Rb2Zn2SbAs in P-6m2
functional: r2SCAN+rVV10
interband transition threshold: 0.75 eV
solar absorptance of an opaque sample: 70 %
T_lum (film thickness 10 nm): 46 %
width of the photon-energy range with hyperbolic dispersion: 0.00 eV
mean imaginary part of the interband dielectric function from 800 to 2500 nm: 1.9

SnTeSe4 in No. 10
functional: r2SCAN+rVV10
interband transition threshold: 0.84 eV
solar absorptance of an opaque sample: 56 %
T_lum (film thickness 10 nm): 27 %
width of the photon-energy range with hyperbolic dispersion: 0.00 eV
mean imaginary part of the interband dielectric function from 800 to 2500 nm: 4.3